DFT results

crystal, system, method, remark, spin-up minus spin-down electron count in the atom's Voronoi cell [electrons]
c-elemental silicon, "complex formed by Zn on a lattice site and Ge on a lattice site, charge -1, spin 1/2, about Cs symmetry, nucleus: Si with 4 Si at 2.36 Å, 5.91 Å from the atom with the most spin, mean of 2 alike", DD-PBE0 on HSE06 geometries, sensitive to the k-mesh, 0.014